Simulation summary

## Ag2 Al1 Ga1 Te4 [I-4], electrons in the conduction band
r²SCAN + SOC results
Seebeck coefficient S at T = 300 K and doping concentration 1e+18 cm⁻³: -230 μV/K
Seebeck coefficient S at T = 300 K and doping concentration 1e+19 cm⁻³: -100 μV/K
Seebeck coefficient S at T = 300 K and doping concentration 1e+20 cm⁻³: -66 μV/K

## PbO2 [Pnma], electrons
HSE06 + SOC results
Seebeck coefficient S at T = 300 K and doping concentration 1e+18 cm⁻³: -223 μV/K
Seebeck coefficient S at T = 300 K and doping concentration 1e+19 cm⁻³: -82 μV/K
Seebeck coefficient S at T = 300 K and doping concentration 1e+20 cm⁻³: -22 μV/K

## Ga2 O5 Ti1 [C2/c], p-type conduction
HSE06 + SOC results
Seebeck coefficient S at T = 300 K and doping concentration 1e+18 cm⁻³: 685 μV/K
Seebeck coefficient S at T = 300 K and doping concentration 1e+19 cm⁻³: 488 μV/K
Seebeck coefficient S at T = 300 K and doping concentration 1e+20 cm⁻³: 296 μV/K
Seebeck coefficient S at T = 300 K and doping concentration 1e+21 cm⁻³: 135 μV/K

## half-Heusler NdPdBi, p-type conduction
HSE06 hybrid DFT results
Seebeck coefficient S at T = 300 K and doping concentration 1e+18 cm⁻³: 408 μV/K
Seebeck coefficient S at T = 300 K and doping concentration 1e+19 cm⁻³: 217 μV/K
Seebeck coefficient S at T = 300 K and doping concentration 1e+20 cm⁻³: 71 μV/K

## Nb1 S4 [C2/c], p-type conduction
r²SCAN + SOC results
remark: The undoped crystal's own electrons and holes change the coefficient by 10 μV/K or more up to 10¹⁸ per cm³ at 900 K, and the second set's often at heavier doping and lower temperature too. Those values hang on the gap, and on giving electrons and holes the same relaxation time. r2SCAN usually makes a gap too narrow
Seebeck coefficient S at T = 300 K and doping concentration 1e+18 cm⁻³: 632 μV/K
Seebeck coefficient S at T = 300 K and doping concentration 1e+19 cm⁻³: 434 μV/K
Seebeck coefficient S at T = 300 K and doping concentration 1e+20 cm⁻³: 238 μV/K
Seebeck coefficient S at T = 300 K and doping concentration 1e+21 cm⁻³: 69 μV/K

## La3SbO7 [Cmcm], holes
HSE06 + SOC results
Seebeck coefficient S at T = 300 K and doping concentration 1e+18 cm⁻³: 605 μV/K
Seebeck coefficient S at T = 300 K and doping concentration 1e+19 cm⁻³: 407 μV/K
Seebeck coefficient S at T = 300 K and doping concentration 1e+20 cm⁻³: 216 μV/K
Seebeck coefficient S at T = 300 K and doping concentration 1e+21 cm⁻³: 74 μV/K

## As5 La3 Ti1 [P63/mcm], p-type conduction
r²SCAN + SOC results
remark: The undoped crystal's own electrons and holes change the coefficient by 10 μV/K or more up to 10²¹ per cm³ at 300 K, up to 10²¹ at 600 K and up to 10²¹ at 900 K, and the second set's often at heavier doping and lower temperature too. Those values hang on the overlap, and on giving electrons and holes the same relaxation time. r2SCAN can close a real gap. HSE06 gives these bands no gap
Seebeck coefficient S at T = 300 K and doping concentration 1e+18 cm⁻³: 14 μV/K
Seebeck coefficient S at T = 300 K and doping concentration 1e+19 cm⁻³: 14 μV/K
Seebeck coefficient S at T = 300 K and doping concentration 1e+20 cm⁻³: 14 μV/K
Seebeck coefficient S at T = 300 K and doping concentration 1e+21 cm⁻³: 9 μV/K

## sulvanite-type copper tantalum selenide, electrons in the conduction band
HSE06 + SOC results
Seebeck coefficient S at T = 300 K and doping concentration 1e+18 cm⁻³: -630 μV/K
Seebeck coefficient S at T = 300 K and doping concentration 1e+19 cm⁻³: -432 μV/K
Seebeck coefficient S at T = 300 K and doping concentration 1e+20 cm⁻³: -237 μV/K
Seebeck coefficient S at T = 300 K and doping concentration 1e+21 cm⁻³: -74 μV/K